Calculations on cubic Laves phase TmIr2 with r2SCAN yield a density of states at the Fermi energy of 0.54 per eV per atom.

With r2SCAN, we obtain for Ba2MgIn [Cmcm] a density of states at the Fermi energy of 0.62 per eV per atom.

With r2SCAN, we obtain for LaFeC [C2/m] a density of states at the Fermi energy of 0.57 per eV per atom.

Calculations on Sn6SbAs2Te3 [C2/m] with r²SCAN+rVV10 yield a density of states at the Fermi energy of 0.53 per eV per atom.

With r2SCAN, we obtain for CeCoPH [P4/nmm] a density of states at the Fermi energy of 0.84 per eV per atom.

With r2SCAN, we obtain for BaGaF6 [R-3m] a density of states at the Fermi energy of 0.57 per eV per atom.

With r2SCAN, we obtain for Pd3Ag2Sn [Cmmm] a density of states at the Fermi energy of 0.25 per eV per atom.

With r2SCAN, we obtain for SrCo2Si [R-3m] a density of states at the Fermi energy of 0.26 per eV per atom.

Calculations on PuRh2Si2 [I4/mmm] with r2SCAN yield a density of states at the Fermi energy of 0.52 per eV per atom.

With r2SCAN, we obtain for LiPtBe4 [F-43m] a density of states at the Fermi energy of 0.29 per eV per atom.

With r²SCAN+rVV10, we obtain for Rb3Pb2NpTe6 [C2/m] a density of states at the Fermi energy of 0.40 per eV per atom.

With r2SCAN, we obtain for ZrMnSi [Pnma] a density of states at the Fermi energy of 0.24 per eV per atom.

Calculations on Sc2NiS [Cmcm] with r2SCAN yield a density of states at the Fermi energy of 0.79 per eV per atom.

With r²SCAN+rVV10, we obtain for BaCuAs [P6_3/mmc] a density of states at the Fermi energy of 0.066 per eV per atom.

Calculations on Sc5ZrCu4 [P4/mmm] with r2SCAN yield a density of states at the Fermi energy of 0.74 per eV per atom.

With r2SCAN, we obtain for Nb4GaSiC2 [P-6m2] a density of states at the Fermi energy of 0.32 per eV per atom.

With r2SCAN, we obtain for Ba12Pd6Ag [Im-3] a density of states at the Fermi energy of 0.48 per eV per atom.

Calculations on Ag3GaAl3 [P6_3/m] with r2SCAN yield a density of states at the Fermi energy of 0.35 per eV per atom.

With r²SCAN+rVV10, we obtain for BaYTe2 [R-3m] a density of states at the Fermi energy of 0.45 per eV per atom.

With r2SCAN, we obtain for Sc2V4Si3C3 [C2/c] a density of states at the Fermi energy of 0.63 per eV per atom.

With r2SCAN, we obtain for CaCu4Si2 [Cmmm] a density of states at the Fermi energy of 0.32 per eV per atom.

With r2SCAN, we obtain for Y7Ru2Te2 [Imm2] a density of states at the Fermi energy of 0.52 per eV per atom.

With r2SCAN, we obtain for Mg5Ag2In4 [Pbam] a density of states at the Fermi energy of 0.34 per eV per atom.

With r2SCAN, we obtain for Sc2Pd2In [Immm] a density of states at the Fermi energy of 0.57 per eV per atom.

Calculations on Co3Pt [Cmmm] with r2SCAN yield a density of states at the Fermi energy of 0.72 per eV per atom.

Calculations on V4N3 [I4/mmm] with r2SCAN yield a density of states at the Fermi energy of 0.55 per eV per atom.

Calculations on Sc2CuAu [P4/mmm] with r2SCAN yield a density of states at the Fermi energy of 0.66 per eV per atom.

Calculations on CaCo2Ga5 [Immm] with r2SCAN yield a density of states at the Fermi energy of 0.57 per eV per atom.

Calculations on Y4Pd [I-42d] with r2SCAN yield a density of states at the Fermi energy of 0.91 per eV per atom.

Calculations on VCrNi6 [Amm2] with r2SCAN yield a density of states at the Fermi energy of 0.86 per eV per atom.

Calculations on Ca2RhPtN [P4/mmm] with r2SCAN yield a density of states at the Fermi energy of 0.42 per eV per atom.

With r2SCAN, we obtain for EuCuOSe [P4/nmm] a density of states at the Fermi energy of 0.89 per eV per atom.